Ti2Pd2InSb (titanium palladium indium antimonide) in Fdd2, No. 43, point defect Ti_{Pd}×, 24-atom simulation cell | PBEsol (remark: doubtful: the moment doesn't fit the electron count, so bands are partly filled on this k-mesh) | net spin magnetization integrated over the cell 4.138 Bohr magnetons | highest spin moment of any atom 1.128 Bohr magnetons
Mo3ReS6Te2 in Pmm2, neutral Te interstitial, 24-atom cell, from the pure elements | HSE06+D3(BJ) (remark: doubtful: it includes the strain energy of another functional's geometry) | ΔEf 2.3 eV
bismuth oxysulfide in C2/c, No. 15, point defect Pb_{Bi}, 1/16 substitution | r2SCAN | highest spin moment of any atom 0.179 Bohr magnetons
infinite-layer SrCuO2 in P4/mmm, Y substituting for Sr, 1 in 8 | r2SCAN | substitution energy E_sub -2.7 eV
TiSnSSe3, freestanding sheet | LDA | D(E) averaged from about 0.4 eV below to about 0.4 eV above EF 0.300 states/eV per atom
Y2Pt2Sn intermetallic in P4/mbm, No. 127 | optB88-vdW | D(E) averaged from about 0.4 eV below to about 0.4 eV above EF 0.507 states/eV per atom
Fr2TaOCl5 in I4mm, (100) surface, 14.2 Å film | HSE06 | calculated energy band gap 4.1 eV
Sr2CuO2ClI in I4mm, No. 107, (1 0 0) surface plane, t_film = 4.0 Å | HISS | calculated energy band gap 0.0 eV
VMo2CrN4 (vanadium molybdenum chromium nitride) in P3m1, No. 156 | r2SCAN | lattice parameter along the a axis 2.790 Å | lattice constant c 10.86 Å | density 7.957 g/cm^3 | mean distance to the closest neighbouring atom 2.085 Å | shortest interatomic contact 2.052 Å
Ir2AuZn4 intermetallic in Cmmm, No. 65, point defect V_{Zn}× (11-fold site), 28-atom supercell, referenced to the pure elements | r2SCAN | ΔEf 2.3 eV
tantalum metal in P63/mmc, No. 194, (0001) surface plane, t_film = 9.3 Å | PBEsol | D(E) averaged from about 0.2 eV below to about 0.2 eV above EF 1.277 states/eV per atom
Fe3Co2Pt7Ni2 intermetallic in P4/mmm, No. 123, point defect Al_{Pt} (next to 8 Co and 4 Pt), 14.3% Al doping | vdW-DF-cx | D(E) averaged from about 0.4 eV below to about 0.4 eV above EF 1.103 states/eV per atom | spin polarization around the Fermi energy -33.15 % | net spin magnetization integrated over the cell 13.47 Bohr magnetons | highest spin moment of any atom 2.890 Bohr magnetons
Nb2Mn3Al in P63/mmc, (10-10) surface, 4.2 Å film | PBEsol | mean distance to the closest neighbouring atom 2.368 Å | height difference between the highest and lowest nuclei in the film 3.195 Å | shortest interatomic contact 2.059 Å
ZrIrP in P-62m, (10-10) surface, 5.5 Å film | rev-vdW-DF2 | calculated energy band gap 0.0 eV
CaRhCoP2 (calcium rhodium cobalt phosphide) in I-4m2, No. 119 | PBEsol | lattice parameter along the a axis 3.890 Å | lattice constant c 9.553 Å | density 6.062 g/cm^3 | mean distance to the closest neighbouring atom 2.440 Å | shortest interatomic contact 2.304 Å
Y3C2 in R-3m | AM05 | D(E) averaged from about 0.2 eV below to about 0.2 eV above EF 0.367 states/eV per atom